Computed values

D019 InTi3, uniaxial strain ε = -1% along [1-100] | AM05 | density of electronic states g(E) within roughly 0.2 eV on either side of the Fermi level: 0.996 states/eV per atom
intermetallic HgAl8 in I4/mmm | rSCAN (remark: doubtful) | density of electronic states g(E) within roughly 0.2 eV on either side of the Fermi level: 0.298 states/eV per atom
ScAuPd4 in F-43m, on the lattice of ErAuPd4 | HISS | density of electronic states g(E) within roughly 0.2 eV on either side of the Fermi level: 0.455 states/eV per atom
chromium manganese arsenide CrMnAs2 in Pmn2_1, (100) biaxial strain, ε = +1% | DFT-LDA | density of electronic states g(E) within roughly 0.2 eV on either side of the Fermi level: 0.623 states/eV per atom | spin polarization around the Fermi energy: -4.15 % | largest on-site spin moment: 1.929 μ_B
tantalum tungsten platinum sulfide TaWPtS6 in Cm | rev-vdW-DF2 (remark: doubtful: the average over energy may be far from the value at the Fermi level itself, and can even change the other way) | density of electronic states g(E) within roughly 0.2 eV on either side of the Fermi level: 0.448 states/eV per atom
CuZnSi2O6 in R3 | rMS-RPBEl | density of electronic states g(E) within roughly 0.2 eV on either side of the Fermi level: 0.348 states/eV per atom | spin polarization around the Fermi energy: -100 % | largest on-site spin moment: 0.663 μ_B
NiPt2 in Cmmm | r2SCAN meta-GGA | density of electronic states g(E) within roughly 0.2 eV on either side of the Fermi level: 1.190 states/eV per atom | spin polarization around the Fermi energy: -54.85 % | largest on-site spin moment: 0.968 μ_B
intermetallic Hf4Zr2CoBi2 in Amm2 | r2SCAN meta-GGA | density of electronic states g(E) within roughly 0.2 eV on either side of the Fermi level: 0.633 states/eV per atom
intermetallic MnFe4Co4Ni in P4mm | GAM | density of electronic states g(E) within roughly 0.2 eV on either side of the Fermi level: 1.007 states/eV per atom | spin polarization around the Fermi energy: -63.51 % | largest on-site spin moment: 3.057 μ_B
Au4Ga in I-42m | r2SCAN+D4 | density of electronic states g(E) within roughly 0.2 eV on either side of the Fermi level: 0.362 states/eV per atom
body-centered cubic vanadium | DFT-LDA | density of electronic states g(E) within roughly 0.2 eV on either side of the Fermi level: 1.710 states/eV per atom | mean Fermi speed: 4.163 10⁵ m/s
lanthanum iridium gallium silicide La2Ir3GaSi4 in P-4m2, under 6 GPa pressure | WC | density of electronic states g(E) within roughly 0.2 eV on either side of the Fermi level: 0.634 states/eV per atom
scandium tungsten boride ScWB2 in Amm2 | v2-sregTM | density of electronic states g(E) within roughly 0.2 eV on either side of the Fermi level: 0.337 states/eV per atom
tungsten carbide WC2 in R-3m | HSE03 | density of electronic states g(E) within roughly 0.2 eV on either side of the Fermi level: 0.230 states/eV per atom | mean Fermi speed: 10.39 10⁵ m/s | isotropic shear modulus μ (Hill approximation): 173.5 GPa | Hill Young's modulus EH: 456.5 GPa | elastic stiffness constant C11: 825.7 GPa | elastic stiffness constant C12: 165.6 GPa
ZrRh6Al in P4/mmm, +2% biaxial strain in the (001) plane | BLYP | density of electronic states g(E) within roughly 0.2 eV on either side of the Fermi level: 0.799 states/eV per atom
ruthenium palladium silicide Ru2PdSi2 in P4/mbm | DFT (PBEsol) | density of electronic states g(E) within roughly 0.2 eV on either side of the Fermi level: 0.589 states/eV per atom
barium iron tantalate in P4/mmm | r2SCAN+rVV10 (remark: not the ground state) | density of electronic states g(E) within roughly 0.2 eV on either side of the Fermi level: 0.153 states/eV per atom | spin polarization around the Fermi energy: -71.00 % | largest on-site spin moment: 3.978 μ_B
intermetallic ScPt2Ga7 in I4/mmm, (110) biaxial strain, ε = +2.4% | TM | density of electronic states g(E) within roughly 0.2 eV on either side of the Fermi level: 0.277 states/eV per atom
intermetallic Ni3Sn4 in C2/m, uniaxial strain ε = -3.6% along [100] | HSEsol (remark: doubtful: the average over energy may be far from the value at the Fermi level itself, and can even change the other way) | density of electronic states g(E) within roughly 0.2 eV on either side of the Fermi level: 0.315 states/eV per atom
strontium titanium bismuth selenide Sr2TiBiSe6 in R-3 | OFR2 | density of electronic states g(E) within roughly 0.2 eV on either side of the Fermi level: 0.653 states/eV per atom
bismuth sulfide Bi3S4 in R-3m, (0001) biaxial strain, ε = -0.8% | rVV10 | density of electronic states g(E) within roughly 0.2 eV on either side of the Fermi level: 0.364 states/eV per atom | strain energy per atom: 1.072 meV/atom | average in-plane stress (tensile positive): -0.625 GPa
palladium sulfide Pd6S in R-3m | rev-vdW-DF2 | density of electronic states g(E) within roughly 0.2 eV on either side of the Fermi level: 0.864 states/eV per atom
intermetallic Fe7Ga3 in C2/m | r2SCAN+rVV10 | density of electronic states g(E) within roughly 0.2 eV on either side of the Fermi level: 0.421 states/eV per atom | spin polarization around the Fermi energy: -17.65 % | largest on-site spin moment: 2.646 μ_B
intermetallic Hf5Fe4Ga in P4/mmm | r2SCAN meta-GGA | density of electronic states g(E) within roughly 0.2 eV on either side of the Fermi level: 0.562 states/eV per atom | largest on-site spin moment: 1.340 μ_B
intermetallic Sr2In6Cd in P-3m1 | OFR2 | density of electronic states g(E) within roughly 0.2 eV on either side of the Fermi level: 0.446 states/eV per atom
hafnium in Im-3m | r2SCAN meta-GGA | density of electronic states g(E) within roughly 0.2 eV on either side of the Fermi level: 1.840 states/eV per atom | mean Fermi speed: 3.961 10⁵ m/s
TaBAsO in P4/nmm, in the VBAsO lattice | r2SCAN meta-GGA | density of electronic states g(E) within roughly 0.2 eV on either side of the Fermi level: 0.632 states/eV per atom
gadolinium scandium phosphide GdScP2 in R-3m | DFT (PBEsol) | density of electronic states g(E) within roughly 0.2 eV on either side of the Fermi level: 0.136 states/eV per atom | spin polarization around the Fermi energy: 8.04 % | largest on-site spin moment: 6.789 μ_B
Sn2TiS4Se2 in C2/m, in the ZrSn2S4Se2 lattice | rev-vdW-DF2 | density of electronic states g(E) within roughly 0.2 eV on either side of the Fermi level: 0.227 states/eV per atom
lanthanum gold nitride La3AuN3 in P4/mmm, uniaxial strain ∥ [100]: +2.25%, transverse dimensions constant | DFT (PBEsol) | density of electronic states g(E) within roughly 0.2 eV on either side of the Fermi level: 0.272 states/eV per atom | strain energy per atom: 5.520 meV/atom | uniaxial tensile stress (negative in compression): 4.303 GPa
scandium oxide Sc3O in P6_322, (0001) biaxial strain, ε = +1% | WC | density of electronic states g(E) within roughly 0.2 eV on either side of the Fermi level: 1.430 states/eV per atom
scandium rhodium germanide ScRhGe in P-62m, uniaxial strain ε = +1.6% along [11-20] | HSE06 hybrid DFT | density of electronic states g(E) within roughly 0.2 eV on either side of the Fermi level: 0.257 states/eV per atom | strain energy per atom: 2.721 meV/atom | uniaxial tensile stress (negative in compression): 3.350 GPa